Calculated properties

| compound | case | method | remark | result |
|---|---|---|---|---|
| Si(111) with a monolayer of H (one on each outermost Si atom) | etch step (*Si)GeBr3 + HCl(g) → *SiH + GeBr3Cl(g) (HCl breaking the last Ge-Si back bond), 1.15 nm² cell | transition-state theory on RPBE//r²SCAN+rVV10 | r2SCAN+rVV10 missed its lab check on barriers | log10 of the rate of crossing the barrier in s⁻¹ (from the gas at 1 Torr, per free site, 25 °C) -39.0; log10 of the rate of crossing the barrier in s⁻¹ (from the gas at 1 Torr, per free site, 250 °C) -21.1; log10 of the rate of crossing the barrier in s⁻¹ (from the gas at 1 Torr, per free site, 600 °C) -11.3 |
| Si0.5Ge0.5(100)-(2×1) surface, each dimer atom capped by one F | etch step (*Ge)2GeF2 + HF(g) → (*Ge)GeF3 + *GeH (HF breaking the Ge-Ge back bond; once the site has reacted with 1 F2), 1.22 nm² cell | transition-state theory on HSE06-D3(BJ)//r²SCAN+rVV10 | r2SCAN+rVV10 missed its lab check on barriers; one random arrangement of the alloy | log10 of the rate of crossing the barrier in s⁻¹ (from the gas at 1 Torr, per free site, 25 °C) -22.2; log10 of the rate of crossing the barrier in s⁻¹ (from the gas at 1 Torr, per free site, 250 °C) -11.4; log10 of the rate of crossing the barrier in s⁻¹ (from the gas at 1 Torr, per free site, 600 °C) -5.6; log10 of the rate constant of crossing the barrier in s⁻¹ (from the adsorbed state, 25 °C) -18.9; log10 of the rate constant of crossing the barrier in s⁻¹ (from the adsorbed state, 250 °C) -5.3; log10 of the rate constant of crossing the barrier in s⁻¹ (from the adsorbed state, 600 °C) 1.9 |
| hydrogen-passivated (2×1) reconstruction of the germanium (001) surface, outside the reaction site | reaction SiH2Cl2(g) → SiH2Cl* + Cl* (dissociative adsorption) at the two atoms of one dimer (bare Ge and bare Ge), 2.56 nm² cell | transition-state theory on HSE06-D3(BJ)//r²SCAN+rVV10 with a ωB97M-V cluster correction | r2SCAN+rVV10 missed its lab check on barriers | log10 of the rate of crossing the barrier in s⁻¹ (from the gas at 1 Torr, per free site, 300 °C) 1.2; log10 of the rate of crossing the barrier in s⁻¹ (from the gas at 1 Torr, per free site, 400 °C) 1.2; log10 of the rate of crossing the barrier in s⁻¹ (from the gas at 1 Torr, per free site, 500 °C) 1.2; log10 of the rate constant of crossing the barrier in s⁻¹ (from the adsorbed state, 300 °C) 7.3; log10 of the rate constant of crossing the barrier in s⁻¹ (from the adsorbed state, 400 °C) 8.0; log10 of the rate constant of crossing the barrier in s⁻¹ (from the adsorbed state, 500 °C) 8.4 |
| α-cristobalite SiO2(101) with 2.4 OSiMe3 and 2.4 OH per nm² | reaction O-H* + HfCl4 → O-HfCl3* + HCl (first ligand exchange), 1.63 nm² cell | transition-state theory on ωB97M-V//r²SCAN+rVV10 | r2SCAN+rVV10 missed its lab check on barriers; the products lie above the transition state | log10 of the rate of crossing the barrier in s⁻¹ (from the gas at 1 Torr, per free site, 200 °C) 4.4; log10 of the rate of crossing the barrier in s⁻¹ (from the gas at 1 Torr, per free site, 300 °C) 3.7; log10 of the rate of crossing the barrier in s⁻¹ (from the gas at 1 Torr, per free site, 400 °C) 3.2; log10 of the rate constant of crossing the barrier in s⁻¹ (from the adsorbed state, 100 °C) 3.9; log10 of the rate constant of crossing the barrier in s⁻¹ (from the adsorbed state, 200 °C) 5.8; log10 of the rate constant of crossing the barrier in s⁻¹ (from the adsorbed state, 300 °C) 7.0 |
| hydrogen-covered 4H-SiC(0001) | reaction CH4(g) + H* → CH3* + H2(g) (exchange with a surface group; the two bonds swap partners) at a surface Si atom, 0.98 nm² cell | transition-state theory on ωB97M-V//r²SCAN+rVV10 | not checked against measurements | log10 of the rate of crossing the barrier in s⁻¹ (from the gas at 1 Torr, per free site, 1100 °C) -9.3; log10 of the rate of crossing the barrier in s⁻¹ (from the gas at 1 Torr, per free site, 1350 °C) -7.3; log10 of the rate of crossing the barrier in s⁻¹ (from the gas at 1 Torr, per free site, 1600 °C) -5.7 |
| (0001) face of beta-Si3N4 bearing 6.0 chlorine atoms and 6.0 NH groups per square nanometer | etch step (*N)2(*NH)SiCl + HF(g) → (*N)2(*NH)SiF + HCl(g) (HF replacing Cl), 1.50 nm² cell | transition-state theory on rev-vdW-DF2//r²SCAN+rVV10 | r2SCAN+rVV10 missed its lab check on barriers | log10 of the rate of crossing the barrier in s⁻¹ (from the gas at 1 Torr, per free site, 25 °C) -20.5; log10 of the rate of crossing the barrier in s⁻¹ (from the gas at 1 Torr, per free site, 250 °C) -10.6; log10 of the rate of crossing the barrier in s⁻¹ (from the gas at 1 Torr, per free site, 600 °C) -5.3; log10 of the rate constant of crossing the barrier in s⁻¹ (from the adsorbed state, 25 °C) -14.2 |